Calculated properties

r2SCAN gives the Mn3Zn11 (100) surface (space group Cmmm) a work function of 4.4 eV.
r2SCAN+rVV10 predicts that the B33 ZrAl (112) surface has a work function of 4.0 eV.
r2SCAN predicts that the CaPdZn (101) surface (space group Pnma) has a work function of 2.8 eV.
r2SCAN predicts that the Mn3Si (112) surface (space group I4/mmm) has a work function of 4.6 eV.
PBEsol predicts that the Y2MgGa2 (301) surface (space group P4/mbm) has a work function of 3.6 eV.
r2SCAN+rVV10 predicts that the (01-11) surface of SbTe2 (space group P-3m1) has a work function of 4.8 eV.
r2SCAN gives the (131) surface of Mg2Pd3Au (space group Cmmm) a work function of 4.4 eV.
r2SCAN predicts that the (211) surface of Mg5Ag3 (space group I4/mcm) has a work function of 3.6 eV.
r2SCAN+rVV10 gives the Th2Rh2Hg (211) surface (space group P4/mbm) a work function of 3.4 eV.
r2SCAN gives the Tb2Rh6Si (311) surface (space group Fm-3m) a work function of 4.1 eV.
r2SCAN gives the Ag3SnTe3 (2-1-13) surface (space group R-3) a work function of 5.0 eV.
r2SCAN+rVV10 predicts that the CaLa2Sb2 (100) surface (space group P4/mbm) has a work function of 3.1 eV.